Relaxed structures from a DFT study of N on S's site at the Zn core of the 30° Shockley partial in ZnS (F-43m)

They can include metastable forms and reference structures, such as a clean host or a free molecule. Learned potentials proposed many of the starting structures, and made any amorphous part.

The defect in the dipole's cell (NS287Zn288, net moment 1 μB), relaxed in r2SCAN:
576
Lattice="20.4859 -18.6917 0.9476 19.2474 18.6917 -1.1336 0 0 15.2456" pbc="T T T"
Zn 12.665 9.693 -0.47
Zn 25.901 9.746 -0.524
S 12.688 12.047 -0.469
S 25.893 12.063 -0.484
S 21.553 5.829 -0.367
Zn 17.109 6.579 -0.369
Zn 23.741 6.616 -0.427
S 17.098 8.921 -0.402
S 23.713 8.943 -0.442
Zn 19.301 9.705 -0.396
S 19.315 12.042 -0.376
Zn 14.905 12.804 -0.392
Zn 21.518 12.837 -0.402
Zn 21.626 3.498 -0.29
S 21.556 15.171 -0.337
Zn 17.174 15.936 -0.302
Zn 13.032 0.359 -0.061
Zn 19.631 0.386 -0.09
S 28.728 -3.368 0.142
Zn 17.573 -2.729 0.1
Zn 24.213 -2.709 0.084
S 15.397 -3.521 0.19
Zn 15.449 -5.843 0.261
Zn 28.728 -5.733 0.271
S 11.007 -0.558 0.317
S 13.272 -6.666 0.391
Zn 11.038 -2.809 0.429
Zn 30.95 -2.769 0.536
Zn 8.85 -5.865 0.558
S 8.836 -3.556 0.636
S 35.44 -3.541 0.624
Zn 4.514 -2.713 0.745
S 31.18 -0.395 0.827
S 37.766 -0.413 0.757
Zn 9.021 0.388 0.846
Zn 35.588 0.378 0.797
S 4.597 -0.376 0.856
Zn 2.425 0.411 0.914
S 35.746 2.707 0.989
Zn 4.824 3.529 1.08
Zn 31.46 3.591 1.12
S 9.3 2.712 1.165
S 31.448 5.891 1.191
Zn 7.11 6.629 1.224
Zn 29.238 0.624 1.307
S 29.251 2.873 1.349
Zn 11.564 3.393 1.423
S 11.553 5.771 1.393
Zn 27.021 6.667 1.353
S 13.772 8.909 1.444
S 27.012 8.977 1.371
Zn 24.81 12.859 1.433
Zn 24.918 3.491 1.512
S 18.239 5.821 1.544
S 24.859 5.825 1.469
Zn 13.764 6.554 1.483
Zn 20.435 6.601 1.536
S 20.412 8.935 1.509
Zn 15.981 9.684 1.5
Zn 22.609 9.725 1.469
S 16.005 12.031 1.514
S 22.612 12.056 1.496
Zn 18.215 12.815 1.533
S 16.117 2.706 1.594
S 22.745 2.715 1.625
Zn 18.31 3.485 1.626
S 18.262 15.155 1.598
Zn 20.474 15.957 1.578
S 20.764 -0.393 1.821
S 27.308 -0.387 1.758
Zn 16.34 0.376 1.83
Zn 22.949 0.391 1.775
S 14.185 -0.415 1.883
S 23.084 -15.945 2.021
S 18.697 -3.503 2.011
S 25.366 -3.474 2.019
Zn 20.886 -2.723 1.979
Zn 27.588 -2.723 2.041
Zn 18.703 -15.177 2.061
S 18.765 -12.845 2.132
S 25.373 -12.82 2.103
Zn 20.97 -12.05 2.098
S 20.99 -9.715 2.12
Zn 23.195 -8.932 2.117
S 23.191 -6.593 2.084
Zn 18.755 -5.832 2.093
Zn 25.395 -5.815 2.111
Zn 14.277 -2.736 2.094
Zn 14.409 -12.051 2.221
S 27.618 -9.71 2.172
Zn 16.59 -8.942 2.175
S 16.564 -6.619 2.163
S 29.838 -6.578 2.2
S 14.397 -9.739 2.266
Zn 29.831 -8.944 2.26
Zn 12.165 -5.899 2.306
S 12.136 -3.602 2.314
Zn 9.969 -8.953 2.398
S 9.955 -6.644 2.449
Zn 32.065 -5.869 2.379
S 32.107 -3.512 2.441
Zn 34.343 -2.77 2.533
S 5.586 -3.508 2.638
Zn 7.797 -2.71 2.563
S 7.856 -0.382 2.708
S 34.484 -0.423 2.703
Zn 32.347 0.425 2.741
Zn 38.876 0.389 2.671
S 1.323 -0.394 2.812
Zn 5.704 0.415 2.769
Zn 34.693 3.516 2.905
S 32.483 2.735 3.013
S 5.924 2.752 2.986
Zn 8.175 3.489 3.06
S 8.211 5.841 3.136
Zn 30.348 6.667 3.11
S 10.448 8.937 3.234
Zn 28.122 3.629 3.264
S 28.142 5.92 3.255
Zn 10.441 6.572 3.279
Zn 12.663 9.69 3.341
Zn 25.902 9.746 3.287
S 12.686 12.044 3.343
S 25.894 12.062 3.328
S 12.754 2.675 3.375
S 14.904 5.805 3.402
S 21.557 5.827 3.443
Zn 17.109 6.58 3.443
Zn 23.745 6.611 3.377
S 17.097 8.921 3.409
S 23.715 8.939 3.367
Zn 19.301 9.705 3.416
S 19.313 12.042 3.436
Zn 14.904 12.802 3.42
Zn 21.517 12.836 3.41
S 19.446 2.713 3.544
S 26.012 2.738 3.458
Zn 14.958 3.46 3.476
Zn 21.629 3.497 3.523
S 21.555 15.17 3.475
Zn 17.175 15.934 3.511
Zn 26.172 0.426 3.644
S 17.466 -0.399 3.746
S 24.034 -0.4 3.725
Zn 19.64 0.386 3.713
Zn 13.033 0.36 3.751
Zn 21.992 -15.166 3.931
S 22.013 -3.497 3.898
Zn 17.575 -2.727 3.911
Zn 24.213 -2.735 3.905
S 19.781 -15.967 3.96
S 22.062 -12.829 4
Zn 17.682 -12.056 4.046
Zn 24.275 -12.046 4.01
S 24.303 -9.703 4.026
Zn 19.886 -8.94 4.027
S 19.868 -6.609 4.002
S 26.524 -6.579 4.031
Zn 22.066 -5.832 3.983
S 15.399 -3.519 4.001
S 28.748 -3.433 4.013
S 15.482 -12.854 4.117
S 17.687 -9.729 4.076
Zn 26.515 -8.931 4.072
Zn 15.451 -5.841 4.072
Zn 28.737 -5.809 4.101
S 11.008 -0.557 4.133
Zn 13.291 -8.97 4.181
S 13.273 -6.662 4.202
Zn 11.039 -2.808 4.24
S 11.082 -9.718 4.292
Zn 30.984 -2.774 4.347
Zn 8.851 -5.865 4.37
S 8.837 -3.556 4.448
S 35.439 -3.544 4.438
Zn 4.514 -2.714 4.557
S 31.182 -0.399 4.632
S 37.775 -0.416 4.572
Zn 35.602 0.379 4.62
S 4.596 -0.377 4.667
Zn 2.423 0.409 4.726
Zn 9.02 0.388 4.658
S 35.747 2.708 4.803
Zn 4.822 3.526 4.892
Zn 31.465 3.593 4.936
S 9.3 2.712 4.977
S 31.447 5.891 5.003
Zn 7.109 6.623 5.037
Zn 29.247 0.621 5.131
S 29.253 2.869 5.166
Zn 11.563 3.394 5.234
S 11.551 5.773 5.205
Zn 27.023 6.674 5.173
S 27.012 8.982 5.185
Zn 24.81 12.857 5.245
S 24.856 5.844 5.29
Zn 13.763 6.554 5.294
Zn 20.438 6.599 5.348
S 13.77 8.91 5.257
S 20.413 8.933 5.32
Zn 15.98 9.684 5.311
Zn 22.611 9.721 5.28
S 16.003 12.03 5.327
S 22.613 12.052 5.307
Zn 18.213 12.814 5.345
S 16.12 2.705 5.405
S 22.741 2.715 5.444
Zn 18.313 3.483 5.437
Zn 24.901 3.523 5.367
S 18.241 5.819 5.355
S 18.261 15.154 5.412
Zn 20.472 15.956 5.39
S 20.747 -0.398 5.64
S 27.312 -0.378 5.633
Zn 16.346 0.376 5.641
Zn 22.919 0.391 5.62
S 14.19 -0.415 5.694
S 23.082 -15.947 5.833
S 18.694 -3.506 5.823
S 25.357 -3.481 5.839
Zn 20.883 -2.728 5.793
Zn 18.705 -15.178 5.874
S 18.765 -12.846 5.944
S 25.371 -12.823 5.916
Zn 20.97 -12.052 5.91
S 20.989 -9.717 5.932
Zn 23.193 -8.936 5.93
S 23.187 -6.596 5.897
Zn 18.753 -5.834 5.906
Zn 25.393 -5.829 5.927
Zn 14.278 -2.736 5.905
Zn 27.567 -2.737 5.881
Zn 14.41 -12.051 6.034
S 27.617 -9.716 5.987
Zn 16.589 -8.943 5.987
S 16.562 -6.62 5.975
S 29.844 -6.599 6.03
S 14.396 -9.74 6.077
Zn 29.833 -8.963 6.079
Zn 12.166 -5.898 6.118
S 12.137 -3.601 6.126
Zn 9.97 -8.95 6.212
Zn 32.069 -5.876 6.195
S 9.955 -6.641 6.261
S 32.108 -3.518 6.26
Zn 34.346 -2.773 6.349
S 5.587 -3.509 6.449
Zn 7.797 -2.711 6.375
S 7.856 -0.382 6.519
S 34.482 -0.425 6.516
Zn 38.876 0.388 6.49
S 1.322 -0.395 6.626
Zn 5.704 0.415 6.581
Zn 32.346 0.423 6.564
Zn 34.692 3.514 6.721
S 32.481 2.733 6.827
S 5.924 2.751 6.798
Zn 8.175 3.488 6.872
S 8.211 5.841 6.949
Zn 30.347 6.664 6.926
Zn 28.122 3.622 7.096
S 28.142 5.915 7.069
Zn 10.441 6.571 7.095
S 10.447 8.937 7.056
Zn 25.902 9.745 7.103
S 25.894 12.061 7.14
S 12.753 2.674 7.185
S 14.904 5.804 7.212
Zn 23.743 6.613 7.206
S 17.097 8.92 7.219
S 23.714 8.941 7.183
Zn 12.663 9.69 7.156
Zn 19.301 9.704 7.226
S 12.684 12.044 7.162
S 19.314 12.041 7.246
Zn 14.903 12.802 7.234
Zn 21.518 12.835 7.219
S 26.01 2.735 7.284
Zn 14.958 3.459 7.285
Zn 21.628 3.497 7.347
S 21.555 5.827 7.258
Zn 17.109 6.579 7.252
S 21.556 15.17 7.285
Zn 17.172 15.934 7.325
S 19.446 2.713 7.358
S 24.034 -0.4 7.548
Zn 19.638 0.385 7.539
S 17.465 -0.4 7.561
Zn 13.033 0.359 7.56
Zn 26.173 0.428 7.559
Zn 21.992 -15.167 7.744
S 22.01 -3.499 7.71
Zn 17.574 -2.728 7.723
Zn 24.208 -2.735 7.734
S 19.78 -15.968 7.774
S 22.061 -12.83 7.812
Zn 24.274 -12.047 7.822
S 24.302 -9.704 7.839
Zn 19.884 -8.942 7.84
S 19.866 -6.61 7.814
S 26.522 -6.581 7.846
Zn 22.064 -5.833 7.798
S 15.397 -3.52 7.812
S 28.745 -3.436 7.828
S 15.48 -12.856 7.929
Zn 17.681 -12.058 7.858
S 17.685 -9.73 7.888
Zn 26.514 -8.933 7.886
Zn 15.45 -5.842 7.885
Zn 28.734 -5.811 7.922
S 11.008 -0.557 7.936
Zn 13.291 -8.972 7.994
S 13.272 -6.664 8.014
S 11.081 -9.721 8.104
Zn 11.039 -2.809 8.052
Zn 8.851 -5.865 8.183
Zn 30.98 -2.773 8.167
S 8.837 -3.557 8.26
S 35.436 -3.543 8.255
Zn 4.514 -2.714 8.368
S 31.173 -0.402 8.442
S 37.764 -0.414 8.388
Zn 35.586 0.376 8.444
S 4.597 -0.377 8.479
Zn 2.425 0.41 8.539
Zn 9.021 0.387 8.469
S 35.743 2.705 8.618
Zn 4.824 3.529 8.704
S 9.3 2.711 8.788
Zn 31.457 3.584 8.755
S 31.446 5.884 8.816
Zn 7.109 6.627 8.85
Zn 29.24 0.611 8.976
S 29.25 2.862 8.989
Zn 11.564 3.392 9.045
S 11.553 5.771 9.017
Zn 27.022 6.661 8.994
S 27.012 8.972 8.998
S 24.857 5.828 9.109
Zn 13.764 6.553 9.106
S 13.772 8.908 9.068
S 20.411 8.934 9.131
Zn 15.982 9.683 9.122
Zn 22.608 9.726 9.092
S 16.006 12.029 9.138
S 22.611 12.056 9.118
Zn 24.81 12.859 9.056
S 16.117 2.704 9.216
Zn 18.309 3.484 9.249
Zn 24.916 3.498 9.22
S 18.238 5.82 9.165
Zn 20.434 6.6 9.16
Zn 18.215 12.814 9.156
S 18.263 15.154 9.222
Zn 20.474 15.956 9.201
S 22.743 2.713 9.261
S 14.185 -0.417 9.505
S 20.761 -0.394 9.458
S 27.312 -0.372 9.507
Zn 16.339 0.375 9.452
Zn 22.946 0.391 9.464
S 23.084 -15.946 9.645
S 18.693 -3.506 9.634
Zn 20.881 -2.725 9.607
Zn 18.701 -15.179 9.687
S 25.372 -12.821 9.728
Zn 20.968 -12.052 9.722
S 20.988 -9.717 9.744
Zn 23.193 -8.934 9.742
S 23.187 -6.595 9.709
Zn 18.753 -5.834 9.72
Zn 25.391 -5.819 9.741
S 25.356 -3.477 9.654
Zn 14.276 -2.738 9.717
Zn 27.573 -2.72 9.703
S 18.763 -12.847 9.757
Zn 14.407 -12.055 9.847
S 27.617 -9.711 9.801
Zn 16.588 -8.944 9.8
S 16.562 -6.621 9.787
S 14.395 -9.742 9.889
Zn 29.83 -8.946 9.897
S 29.834 -6.579 9.859
Zn 12.164 -5.9 9.931
S 12.135 -3.603 9.937
Zn 9.968 -8.956 10.025
Zn 32.062 -5.867 10.012
S 9.954 -6.646 10.073
S 32.098 -3.511 10.082
Zn 34.335 -2.77 10.164
Zn 7.797 -2.71 10.186
S 5.587 -3.508 10.26
S 7.856 -0.382 10.33
S 34.451 -0.423 10.336
Zn 38.877 0.389 10.299
S 1.323 -0.394 10.436
Zn 5.705 0.416 10.392
Zn 32.297 0.408 10.41
Zn 34.681 3.509 10.535
S 32.474 2.723 10.644
S 5.925 2.752 10.609
Zn 8.176 3.489 10.683
Zn 30.338 6.65 10.74
S 8.212 5.841 10.76
Zn 28.102 3.586 10.939
S 28.139 5.888 10.884
Zn 10.442 6.572 10.905
S 10.45 8.937 10.864
Zn 25.9 9.746 10.911
S 12.753 2.673 10.997
S 14.905 5.803 11.024
Zn 23.738 6.619 11.01
S 17.098 8.92 11.031
S 23.712 8.945 10.992
Zn 12.665 9.691 10.966
Zn 19.301 9.705 11.038
S 12.689 12.044 10.969
S 25.893 12.063 10.951
Zn 14.906 12.803 11.044
Zn 21.518 12.837 11.031
S 26.015 2.652 11.109
Zn 14.957 3.458 11.098
S 21.552 5.828 11.068
Zn 17.109 6.579 11.065
S 19.315 12.042 11.058
S 21.556 15.171 11.097
Zn 17.174 15.935 11.134
S 19.441 2.713 11.168
Zn 21.625 3.496 11.159
Zn 19.63 0.386 11.344
S 17.458 -0.402 11.37
S 24.075 -0.394 11.376
Zn 13.032 0.359 11.373
S 22.005 -3.498 11.52
Zn 17.572 -2.73 11.535
S 19.782 -15.967 11.584
Zn 21.993 -15.164 11.555
S 22.063 -12.827 11.624
Zn 24.276 -12.041 11.634
S 19.868 -6.61 11.626
Zn 22.067 -5.831 11.612
S 15.396 -3.523 11.624
Zn 24.198 -2.723 11.553
Zn 26.291 0.294 11.645
S 15.477 -12.86 11.742
Zn 17.677 -12.059 11.67
S 17.685 -9.731 11.7
S 24.305 -9.698 11.651
Zn 19.884 -8.942 11.652
Zn 26.516 -8.918 11.698
S 26.524 -6.567 11.657
Zn 15.447 -5.845 11.696
Zn 28.719 -5.749 11.748
S 28.716 -3.376 11.669
Zn 13.286 -8.978 11.806
S 13.271 -6.668 11.825
S 11.007 -0.558 11.751
S 11.078 -9.732 11.916
Zn 11.038 -2.809 11.863
Zn 8.85 -5.865 11.994
Zn 30.958 -2.732 11.98
S 8.836 -3.557 12.071
S 35.44 -3.543 12.063
Zn 4.514 -2.713 12.179
S 37.766 -0.414 12.195
Zn 35.59 0.376 12.244
S 4.597 -0.376 12.29
S 31.056 -0.37 12.271
Zn 2.426 0.411 12.349
Zn 9.021 0.388 12.281
S 35.748 2.706 12.426
Zn 4.824 3.53 12.515
S 9.3 2.711 12.6
Zn 31.416 3.55 12.566
S 31.434 5.859 12.627
Zn 7.11 6.63 12.66
Zn 28.966 0.46 12.843
S 29.236 2.763 12.801
S 11.554 5.771 12.828
Zn 27.021 6.667 12.792
S 27.011 8.977 12.806
Zn 11.564 3.392 12.857
S 24.853 5.84 12.909
Zn 13.764 6.553 12.917
S 13.773 8.908 12.879
S 20.411 8.935 12.943
Zn 15.982 9.684 12.934
Zn 22.608 9.726 12.904
S 16.007 12.03 12.949
S 22.611 12.056 12.93
Zn 24.81 12.859 12.867
S 16.116 2.704 13.028
Zn 24.916 3.514 12.976
S 18.238 5.82 12.978
Zn 20.435 6.601 12.971
Zn 18.216 12.814 12.967
S 18.264 15.154 13.032
Zn 20.474 15.957 13.012
S 22.742 2.712 13.066
Zn 18.308 3.484 13.061
N 27.305 -0.356 13.229
Zn 22.919 0.377 13.248
S 14.185 -0.417 13.317
S 20.741 -0.398 13.263
Zn 16.34 0.375 13.264
S 18.692 -3.508 13.447
Zn 20.881 -2.727 13.418
Zn 27.49 -2.312 13.402
S 23.084 -15.945 13.455
Zn 18.704 -15.176 13.497
S 25.373 -12.819 13.539
Zn 20.972 -12.046 13.533
S 23.207 -6.576 13.519
Zn 18.751 -5.836 13.53
Zn 25.414 -5.771 13.55
S 25.387 -3.429 13.453
Zn 14.277 -2.738 13.529
S 18.767 -12.844 13.567
S 20.996 -9.71 13.555
S 27.619 -9.709 13.609
Zn 16.583 -8.949 13.61
Zn 23.201 -8.917 13.553
S 16.56 -6.625 13.598
Zn 14.393 -12.067 13.657
S 14.39 -9.751 13.7
Zn 29.832 -8.944 13.701
S 29.843 -6.581 13.651
Zn 12.165 -5.9 13.741
S 12.135 -3.603 13.749
Zn 9.968 -8.955 13.834
Zn 32.067 -5.859 13.814
S 9.954 -6.645 13.884
S 32.104 -3.505 13.878
Zn 34.336 -2.765 13.969
Zn 7.797 -2.71 13.997
S 5.587 -3.508 14.072
S 7.856 -0.382 14.142
S 34.452 -0.418 14.13
Zn 38.877 0.39 14.107
S 1.323 -0.394 14.247
Zn 5.705 0.416 14.203
Zn 32.295 0.416 14.153
Zn 34.684 3.512 14.339
S 32.48 2.727 14.449
S 5.925 2.753 14.42
Zn 8.176 3.49 14.494
Zn 30.343 6.657 14.542
S 8.212 5.842 14.571
Zn 28.114 3.61 14.673
S 28.141 5.906 14.685
Zn 10.442 6.573 14.715
S 10.451 8.937 14.671
Zn 26.307 0.316 14.777
S 12.753 2.674 14.809
S 14.905 5.804 14.836
S 26.024 2.684 14.866
Zn 14.957 3.459 14.91
S 19.442 2.714 14.98
S 24.093 -0.38 15.14
S 17.459 -0.401 15.183
S 22.017 -3.492 15.332
S 19.783 -15.966 15.394
Zn 21.994 -15.163 15.365
S 22.065 -12.826 15.434
Zn 24.277 -12.039 15.444
S 19.872 -6.607 15.435
Zn 22.071 -5.825 15.416
Zn 17.679 -12.057 15.479
S 17.687 -9.729 15.509
S 24.308 -9.696 15.46
Zn 19.886 -8.938 15.461
Zn 26.519 -8.913 15.505
S 26.531 -6.561 15.463
S 15.479 -12.856 15.551
Zn 13.289 -8.974 15.615
S 11.08 -9.725 15.725
